Calculated properties

When the band of the Si-O stretch of OH bonded to Si (mixed with the bend of OH bonded to Si; the lower in wavenumber of 2 such; one mode per cell) at the reacting site after the step O-H* + Ru(EtCp)(dmpd) → O-Ru(dmpd)* + EtCpH (dmpd = 2,4-dimethylpentadienyl) on α-cristobalite SiO2(101) surface with 4.9 single silanol groups per nm² (1.6 nm² cell) is calculated with r2SCAN+rVV10 (remark: the product may have lower forms), the mean length of the stretching bonds is 1.622 Å, the Cartesian force constant between the bond's two atoms (along the bond) is 26.8 eV/Å² and the share of the named motion in the band is 34 %.